{"formula": "amorphous Ge11Ag6Se43Te40", "xc": "r2SCAN with HSE06's shift", "remark": "a learned potential made the glass; this method failed a lab check: Tauc gap, between like materials", "theoretical Tauc gap [eV]": 0.775}
{"formula": "amorphous Hf84Zr11Al5 oxide", "xc": "r2SCAN with HSE06's shift", "remark": "a learned potential made the glass", "theoretical Tauc gap [eV]": 5.32, "refractive index at 633 nm": 2.107}
{"formula": "amorphous Zr41La29Si20Al10 oxide", "xc": "r2SCAN with HSE06's shift", "remark": "a learned potential made the glass", "theoretical Tauc gap [eV]": 5.54, "refractive index at 633 nm": 1.961}
{"formula": "a-Si27.8Zr7.8O50.9N13.5", "xc": "r2SCAN with HSE06's shift", "remark": "a learned potential made the glass", "theoretical Tauc gap [eV]": 4.61, "refractive index at 633 nm": 1.769}